Computed values

Y,Ga-codoped polar orthorhombic (Pca2_1) Hf0.5Zr0.5O2 with Y on 6.25% and Ga on 6.25% of the cation sites and compensating vacancies on 3.12% of the O sites, stress-free, one quasi-random Hf14Zr14Y2Ga2O62 cell by PBEsol (remark: not checked against measurements) => calculated band gap (counting any defect levels) 3.55 eV
HfO2 with tungsten on 12.5% of its cation sites and charge-compensating vacancies on 6.25% of its cation sites, in the polar orthorhombic Pca2_1 phase, stress-free, one quasi-random Hf26W4O64 cell, uniform polarization reversal with the polar and spacer layers swapping roles by HSE06 on r2SCAN+rVV10 geometries => calculated band gap (at the transition state) 4.28 eV
180° domain boundary on (11-20) in wurtzite LiI, the armchair inversion boundary, at -3% biaxial strain across the polar axis by r2SCAN+rVV10 (remark: not checked against measurements; small changes of the gap are unreliable) => calculated band gap (of a single domain, on the supercell's k-mesh) 5.00 eV, calculated band gap (with the walls, on the supercell's k-mesh) 5.00 eV, valence band edge relative to a single domain's 0.01 eV, conduction band edge relative to a single domain's 0.02 eV
NdGaO3 in the ilmenite (FeTiO3-type) structure, stress-free, space group R-3 by HSE06 on r2SCAN+rVV10 geometries (remark: not checked against measurements; the ilmenite-type cell's phonons weren't tested; 4f levels left out) => calculated band gap 5.37 eV
wurtzite AlN with Ca on 8.33% of the cation sites and Hf on 8.33% of the cation sites, stress-free, one quasi-random Al40Ca4Hf4N48 cell, uniform polarization reversal through the layered hexagonal structure by HSE06 on r2SCAN+rVV10 geometries => calculated band gap (at the transition state) 3.25 eV
layered hexagonal (held flat) AlN with Sc on 16.7% of the cation sites, with the dopants filling whole columns along c, stress-free, Al40Sc8N48 cell by HSE06 on r2SCAN+rVV10 geometries (remark: this method missed its lab check) => calculated band gap (counting any defect levels) 3.05 eV
perovskite SrSnO3, (110) film at 0% biaxial strain, space group Pnma by HSE06 on r2SCAN+rVV10 geometries (remark: not checked against measurements; functionals give different space groups) => calculated band gap 3.63 eV
antipolar Pbca phase of Hf0.5Zr0.5O2 with 6.25% Te substitution on the cation sublattice, stress-free, one quasi-random Hf15Zr15Te2O64 cell by PBEsol (remark: not checked against measurements) => calculated band gap (counting any defect levels) 3.10 eV
Y-doped layered hexagonal AlN (41.7% of cation sites, layers held flat), stress-free, one quasi-random Al28Y20N48 cell by PBEsol (remark: the same calculation in HSE06 missed its lab check) => calculated band gap (counting any defect levels) 1.36 eV
Gd-doped layered hexagonal Al0.75Sc0.25N (16.7% of cation sites, layers held flat), stress-free, one quasi-random Al28Sc12Gd8N48 cell by r2SCAN+rVV10 (remark: the same calculation in HSE06 missed its lab check; 4f levels left out) => calculated band gap (counting any defect levels) 1.56 eV
polar orthorhombic (Pca21) Hf0.5Zr0.5O2 with Gd on 6.25% of the cation sites and compensating vacancies on 1.56% of the O sites, (111) film at -1% biaxial strain, one quasi-random Hf15Zr15Gd2O63 cell, lowest unconstrained path found for polarization reversal in 32 formula units by HSE06 on r2SCAN+rVV10 geometries (remark: 4f levels left out) => calculated band gap (at the transition state) 5.22 eV
wurtzite-type Ga0.75Sc0.25N with aluminum substituted on 25% of the cation sites, stress-free, one quasi-random Ga24Sc12Al12N48 cell by HSE06 (remark: this method missed its lab check) => calculated band gap (counting any defect levels) 4.11 eV
anatase TiO2 with 1 Sc for Ti and 1 interstitial H in 8 formula units, lowest arrangement found, stress-free, space group Cm by DD-PBE0 on r2SCAN+rVV10 geometries (remark: not checked against measurements) => calculated band gap 3.65 eV
tetragonal (P42/nmc) Hf0.5Zr0.5O2 with Sc on 6.25% of the cation sites and compensating vacancies on 1.56% of the O sites, clamped to the polar phase's (111) plane at +2% biaxial strain, in its own lowest orientation, one quasi-random Hf15Zr15Sc2O63 cell by LDA (remark: not checked against measurements; the tetragonal cell is distorted, and is tetragonal only on average) => calculated band gap (counting any defect levels) 3.99 eV
anatase TiO2:Ga,Ta (1 Ga and 1 Ta at Ti sites, 16-formula-unit cell), lowest arrangement found, stress-free, space group Pmm2 by PBEsol (remark: not checked against measurements) => calculated band gap 2.21 eV
orthorhombic F5 V1 in No. 62 by optB88-vdW//rev-vdW-DF2 (remark: has imaginary modes; on a k-mesh that can miss the band edges) => calculated band gap 2.82 eV